borophosphosilicate glass with three B and two P to 14 Si (modelled as Si28B6P4O75), reaction B-O + NH3 → B-NH2 + H-O of one molecule with one B-O bond, at one 1.37 Å bond picked as typical, with the attacked B bonded to 3 O, and the leaving O to 1 B and 1 Si at an angle of 138° to the bond by r2SCAN on r2SCAN+rVV10 geometries (remark: not checked against measurements; the glass is a bond-switching model) -> pre-reaction complex (PRC) formation energy from the free gas molecule and the empty glass host -0.46 eV
(001)-oriented polar orthorhombic Hf0.5Zr0.5O2 (space group Pca2_1) between short-circuited (110)-oriented tungsten electrodes, 8 cation planes thick, ordered alloy, bcc W strained to fit the film, abrupt single-domain model, polarization counted from cubic fluorite, with 1/6 O removed for each outermost cation at its top interface, polarized toward the top interface, at the interface that the polarization points toward by r2SCAN+rVV10 (remark: not checked against measurements) -> O(film)–W(electrode) contacts per unit interface area 7.6 per nm², d_min(O_film–W_electrode) 2.03 Å, average O(film)–W(electrode) contact distance 2.11 Å, Zr(film)–W(electrode) contacts per unit interface area 15.1 per nm², d_min(Zr_film–W_electrode) 2.79 Å, average Zr(film)–W(electrode) contact distance 3.23 Å
aqueous conversion of [Co(C4H5NO4)(H2O)3] (octahedral, quartet, ligand bound by 1 amine N and 2 carboxyl O) to [Co(C4H5NO4)(H2O)2] (trigonal bipyramidal, quartet, ligand bound by 1 amine N and 2 carboxyl O), balanced by liquid water; ligand, in any protonation state: iminodiacetate by ωB97M-V/SMD//B3LYP-D4 with no outer waters (remark: not checked against measurements) -> standard-state Gibbs free energy change (25 °C) 11.4 kJ/mol
gas-phase reaction AlMe2Cl + HF → AlMe2F + HCl by PBE0-D3(BJ) (remark: not checked against measurements; the saddle lies below the separated products; the reactants first form a complex; the barrier from the reactants' complex may be much higher) -> enthalpy of activation at 298 K (one step, relative to separated reactants) -42.2 kJ/mol, activation entropy at 298 K and 1 bar for a single step, relative to separated reactants -148 J/(mol K)
Si-O bond breaking by H2O, with assistance from H2SO4, in the water-solvated Si(OSiH3)2F-OSiH3 cluster model of SiO2, 3 further explicit waters, etchant at 1 mol/L, its parts already together, associative path by ωB97M-V/SMD//B3LYP-D4 (remark: this method missed its lab check) -> contribution of the gas-phase electronic energy to Δ‡G at T = 25 °C -18.4 kJ/mol, implicit solvation contribution to the free energy barrier at 25 °C 33.7 kJ/mol, zero-point component ΔE_ZPE of the Gibbs activation energy at 25 °C -2.8 kJ/mol, thermal enthalpy contribution to ΔG‡ at 25 °C -2.6 kJ/mol, −TΔS‡ at 25 °C 65.4 kJ/mol
single Cu adatom on Cu(111) with 1/4 ML of adsorbed N by RPBE (remark: not checked against measurements; the added element's arrangement is assumed) -> hopping barrier along the easiest diffusion direction 0.704 eV
single-atom Si adsorbate on the mixed Al+Ni termination of NiAl(110) by RPBE//rev-vdW-DF2 (remark: the same calculation in rev-vdW-DF2 missed its lab check) -> formation energy referenced to gas-phase SiH4 and H2 0.29 eV
the aqueous cleavage of the Si-O bond of Si-OH at a corner of the cage Si4O6, whose other corners bear H (a cluster model of SiO2) by F⁻, 3 further explicit waters, etchant at 1 mol/L, associative path by ωB97M-V/SMD//B3LYP-D4 (remark: this method missed its lab check) -> E_el(reactant complex) − E_el(separated reactants) -59.7 kJ/mol, electronic energy change from the separated reactants to the first transition state (forming the Si-F bond) -41.8 kJ/mol, first-intermediate (adduct) electronic energy relative to the free reactants -81.7 kJ/mol, electronic energy of the second transition state (formation of the Si–O bond) with respect to the isolated reactants -58.6 kJ/mol, E_el(INT2, adduct) − E_el(separated reactants) -70.7 kJ/mol, E(TS3) − E(separated reactants) for the step with 3 H transfers -25.6 kJ/mol
3R-MoS2, B atom occupying a S lattice site (B_S), on the 3a site with 3 Mo neighbours at a mean 2.40 Å, with the pure elements as reservoirs by r2SCAN+rVV10 with HSE06 band edges (remark: not checked against measurements) -> defect formation energy E^f for a mid-gap Fermi level 3.49 eV, favoured charge state with the Fermi energy at the middle of the band gap -1 e
V_O near the a-Al2O3/a-In3GaZn2O8 interface, 1.7 Å into the amorphous In3GaZn2O8 from interface 2, total charge 0, reaction: the O vacancy + H2 → 2 H on its cations by RPBE (remark: one path at one site in one model; an end point may not be fully relaxed; not checked against measurements) -> energy change from the isolated neutral site and gaseous H2 to the initial state 0.92 eV, apparent activation energy relative to the separated neutral site and gas-phase H2 2.31 eV, final-state energy on the reaction path, measured from the unreacted neutral site and isolated H2 1.28 eV
F adsorbed on Si-terminated NiSi(001) (MnP structure, one adatom per cell), cut with its top layer 0.59 Å above the next (Ni) layer, 103 Å² surface cell by PBEsol + Boltzmann transport (remark: the same calculation in r2SCAN missed its lab check on pure metals; the bare face reconstructs in this cell) -> diffuse scattering fraction 1 - p (0 for specular scattering) 0.437, resistivity increase due to surface scattering times film thickness, per surface, for thick films, averaged over the direction of current flow 7.58 μΩ cm nm, resistivity increase due to surface scattering times film thickness, per surface, for thick films carrying current along [010] 8.88 μΩ cm nm, resistivity increase due to surface scattering times film thickness, per surface, for thick films carrying current along [100] 6.31 μΩ cm nm, non-specular (diffuse) scattering cross section per defect 1.6 Å², defect contribution to resistivity times film thickness, relative to the clean surface and normalized to 1 defect/nm² 0.28 μΩ cm nm
monoclinic HfO2, N-Ti pair (N_O–Ti_Hf), charge +2, at a 3-fold site of O, C1 symmetry by RPBE at r2SCAN's lattice -> N-O bond distance at the defect site 1.385 Å
detachment of CO from surface-bound Ir(CO), with both CO and Ir staying adsorbed, on Ir(111) by harmonic transition-state theory on RPBE//rev-vdW-DF2 -> log10 of the forward rate constant in s⁻¹ at 200 °C 4.7, log10 of the forward rate constant in s⁻¹ at 300 °C 6.0, log10 of the forward rate constant in s⁻¹ at 400 °C 7.0, log10 of the reverse rate constant in s⁻¹ at 300 °C, per site at unit coverages 8.7
initially bare TiN(100), after replacing 2.8 N per nm² by 2 O each, removal of one surface atom as NO(g), 0.71 nm² cell by RPBE//r2SCAN+rVV10 (remark: not checked against measurements; a rebuilt layer, which a real surface needn't reach; an upper bound) -> lowest-energy removal cost among the sites examined, any ligands taken off the surface 6.83 eV
NH2* → NH* + H* on the Si-terminated C54-TiSi2(111) surface by rev-vdW-DF2 (remark: this method missed its lab check) -> E_a from the adsorbed reactant 1.13 eV
tellurantimony (Sb2Te3), Si atom occupying a Te lattice site (Si_Te), on the 3a site with 6 Sb neighbours at a mean 3.17 Å by r2SCAN+rVV10 with HSE06 band edges + a hydrogenic model with r2SCAN's band mass (remark: an unsure finite-size correction; spin-orbit coupling matters here, and is left out; this method missed its lab check) -> acceptor ionization energy (−/0) 0.00 eV, transition level ε(−/0) measured down from the CBM 0.43 eV, transition level ε(2−/−) measured from the VBM 0.00 eV, transition level ε(2−/−) measured down from the CBM 0.43 eV
monoclinic indium gallium zinc oxide InGaZnO4 (P2/m, no. 10), N-Sn pair (N_O–Sn_Ga), Ga and Zn ordered in rows, charge 0, on the O site with 2 Ga at 1.88 to 2.15 Å and 2 Zn at 1.97 Å by r2SCAN meta-GGA (remark: such values missed their lab check) -> defect-induced change in the 1s binding energy of one oxygen atom 2.2 Å from the center of the defect (initial-state model, relative to the perfect crystal) -0.21 eV, initial-state O 1s BE shift vs. the perfect crystal (avg. of 2 atoms, 2.3 Å from defect center) -0.01 eV, defect-induced change in the 1s binding energy of one oxygen atom 3.1 Å from the center of the defect (initial-state model, relative to the perfect crystal) 0.28 eV, initial-state O 1s BE shift vs. the perfect crystal (avg. of 2 atoms, 3.4 Å from defect center) -0.01 eV, initial-state O 1s BE shift vs. the perfect crystal (avg. of 2 atoms, 3.5 Å from defect center) -0.05 eV, defect-induced change in the 1s binding energy of one oxygen atom 3.9 Å from the center of the defect (initial-state model, relative to the perfect crystal) 0.03 eV
SiBr* + H* → HBr* + Si* on an Si-terminated NbSi2(10-12) slab by rev-vdW-DF2 (remark: this method missed its lab check; the saddle has no imaginary mode on a rigid slab) -> ΔE‡ from the separately adsorbed reactants 1.86 eV
pair of neutral W and Os atoms in vacuum, lowest electronic state found, spin-unrestricted by scalar-relativistic r2SCAN -> total spin squared ⟨S²⟩ at an interatomic distance of 0.45 Å 2.01, total spin squared ⟨S²⟩ at an interatomic distance of 0.5 Å 0.00, total spin squared ⟨S²⟩ at an interatomic distance of 0.6 Å 2.07, total spin squared ⟨S²⟩ at an interatomic distance of 0.7 Å 6.00, total spin squared ⟨S²⟩ at an interatomic distance of 0.8 Å 6.00, total spin squared ⟨S²⟩ at an interatomic distance of 0.9 Å 2.48
*Ta(CH3)3Cl2 + *SiI3 → *Ta(CH3)3Cl + *SiClI3 on Si-terminated TaSi2(10-12) by harmonic transition-state theory on r2SCAN+rVV10//rev-vdW-DF2 (remark: the same calculation in rev-vdW-DF2 missed its lab check on barriers) -> log₁₀(k_1/s⁻¹), forward step, per site with θ = 1 for each adsorbed reactant, T = 200 °C -8.1, log₁₀(k_1/s⁻¹), forward step, per site with θ = 1 for each adsorbed reactant, T = 300 °C -4.4, log₁₀(k_1/s⁻¹), forward step, per site with θ = 1 for each adsorbed reactant, T = 400 °C -1.7, log10 of the reverse rate constant in s⁻¹ at 300 °C, per site at unit coverages 3.7
Hf(OEt)4 adsorbed on amorphous SiO2 with 2.1 OSiMe3 and 2.1 OH per nm², coverage 0.69 per nm², intact by r2SCAN+rVV10 (remark: one small patch, and a learned potential made the glass; the surface is metastable, as it has a lower form) -> q_ads (Bader, net) 0.00 e, vacuum-level change caused by the adsorbate -0.02 eV
bare β-Ga2O3(010), reaction HfCl4 → HfCl3* + Cl* (dissociative adsorption), 1.37 nm² cell by HSE06-D3(BJ)//r2SCAN+rVV10 (remark: not checked against measurements) -> reactant adsorption energy (negative if bound) -4.04 eV, energy of reaction, from isolated reactants to product -4.25 eV, reaction energy at the most stable site found, from separated reactants to product -4.80 eV
amorphous indium gallium zinc oxide with an atomic ratio of In:Ga:Zn = 5:1:3, Zn atom (bonded to 3 O; to 4 O without the defect; 2.54 Å from the defect) at an O vacancy (charge +2; the missing O was bonded to 1 Ga and 2 Zn; nearest metals Zn at 2.4 Å, Zn at 2.5 Å, Ga at 2.7 Å, In at 2.9 Å and Ga at 3.4 Å) by r2SCAN meta-GGA (remark: such values missed their lab check; a learned potential made the glass) -> ⁶⁷Zn quadrupole coupling C_Q (eQV_zz/h) 57.5 MHz, quadrupolar asymmetry parameter η_Q 0.26
amorphous Al2SiO5 with one added Al atom, charge 0, mean over cells by r2SCAN meta-GGA (remark: a learned potential made the glass) -> Bader atomic charge of Al at the migration starting point 2.05 e, net spin moment at the start of migration 1 μB, closest-atom distance from Al at the starting site for migration 1.81 Å, strain energy of the glass in the initial state of migration 8.47 eV
the aqueous cleavage of the Si-O bond of Si(OH)F2-OSiH3 (a cluster model of SiO2) by F⁻, 6 further explicit waters, etchant at 1 mol/L, associative path by LC-ωPBE-D3(BJ)/SMD//B3LYP-D4 (remark: this method missed its lab check) -> free energy of the pre-reaction complex with respect to the isolated reactants at 25 °C 7.6 kJ/mol, ΔG of the first intermediate (adduct) vs. separated reactants at 25 °C -12.2 kJ/mol, G_rel(TS2) at 25 °C (Si–O bond making, isolated reactants = 0) 14.0 kJ/mol, Gibbs free energy change from the separated reactants to the second intermediate, an adduct, at 25 °C 2.2 kJ/mol, Gibbs free energy of the third intermediate (adduct) relative to the separated reactants at 25 °C 33.3 kJ/mol, free energy ΔG of the fourth reaction intermediate referenced to infinitely separated reactants (adduct, 25 °C) 18.4 kJ/mol
m-ZrO2, C-H pair (C_O–H_i), in its lowest form at each charge by r2SCAN meta-GGA (remark: not checked against measurements) -> defect relaxation volume in charge state +1 at E_F = E_VBM 2.2 Å^3, trace of the relaxation volume tensor for q = +1, E_F at the CBM 2.3 Å^3, biaxial strain coefficient of the formation energy ((001) plane, tensile strain positive) in charge state +1, Fermi energy at the valence-band maximum -101 meV/%, dE^f/dε under [100] uniaxial tension, charge state +1, E_F = E_V -3 meV/%
amorphous indium gallium zinc oxide with an atomic ratio of In:Ga:Zn = 3:1:1, O atom (bonded to 3 In and 1 Zn; 3.96 Å from the defect) at an O vacancy holding one H (charge +1; as H on metal; the missing O was bonded to 1 In and 3 Zn; nearest metals Zn at 2.0 Å, Zn at 2.1 Å, Zn at 2.4 Å, In at 2.5 Å and In at 3.0 Å) by HSE06 on r2SCAN geometries (remark: such values missed their lab check; a learned potential made the glass) -> ¹⁷O quadrupolar coupling constant C_Q -2.40 MHz
gaseous MoOFCl, name: chlorofluorooxomolybdenum by PBE0-D3(BJ)//ωB97X-D3(BJ) (remark: not checked against measurements) -> vertical IP 9.78 eV, ionization energy (adiabatic) 9.39 eV, vertical electron affinity EA_v 1.67 eV, electron affinity E(optimized neutral) − E(optimized anion) 1.76 eV, vertical detachment energy (VDE) of the anion 1.85 eV
antipolar orthorhombic (Pbca) HfO2 doped with 12.5 cat.% B, charge-compensated by oxygen vacancies on 3.12% of the O sites, stress-free, one quasi-random Hf28B4O62 cell by r2SCAN+rVV10 -> effective coordination number of B 3.0, mean bond length at B sites 1.387 Å, effective coordination number of Hf 6.5, mean bond length at Hf sites 2.121 Å, effective coordination number of O 2.8, mean bond length at O sites 1.972 Å
reaction Mo(CH2CHCH2)Cp(CO)2* + H* → MoCp(CO)2* + CH3CHCH2* on Mo(321) by harmonic transition-state theory on optB88-vdW//rev-vdW-DF2 (remark: the same calculation in rev-vdW-DF2 missed its lab check on barriers; the saddle is only one stage's, and another may be higher; a lower path, on which other bonds change too, may exist; the barrier may be far too high, as the path may not begin at the reactant's lowest pose; DFT didn't follow the whole path) -> log₁₀(k_1/s⁻¹), forward step, per site with θ = 1 for each adsorbed reactant, T = 200 °C -7.3, log₁₀(k_1/s⁻¹), forward step, per site with θ = 1 for each adsorbed reactant, T = 300 °C -3.6, log₁₀(k_1/s⁻¹), forward step, per site with θ = 1 for each adsorbed reactant, T = 400 °C -1.0, log10 of the reverse rate constant in s⁻¹ at 300 °C, per site at unit coverages -7.1
gaseous NiCp(allyl), name: (allyl)(cyclopentadienyl)nickel by ωB97M-V without VV10//ωB97X-D3(BJ) -> μ 0.76 D
amorphous indium gallium zinc oxide with an atomic ratio of In:Ga:Zn = 1:1:2, O atom (neighbours Zn at 1.91 Å (which has 4 O), Zn at 1.98 Å (4 O), In at 2.04 Å (4 O), In at 2.32 Å (6 O)), defect-free, quenched sample 4, 1 eV broadening, energy scale calibrated to ZnO's measured peak by r2SCAN with a full core hole (remark: such values missed their lab check; a learned potential made the glass) -> O K-edge XANES onset energy at σ = 0.25 Mb 531.82 eV, center of mass of the O K-edge XAS spectrum between 528 and 548 eV 538.48 eV, E_peak (O K-edge XAS, peak 1 of 3) 533.8 eV, hν at the 2nd of 3 O K-edge absorption maxima 535.6 eV, energy of the 3rd of 3 peaks in the O K-edge XAS spectrum 541.7 eV